First-principles data

[HSE06+D3(BJ)] Pt3S2Se2Te2 [P3m1] (remark: doubtful: it relaxed to a cell whose proportions differ from the given one's by over 8%): cell volume per atom = 19.4 Å3/atom
[GGA-PBEsol] In₄AlP₃Sb₂ [Imm2], under 4 GPa pressure: calculated VBM–CBM gap = 0.30 eV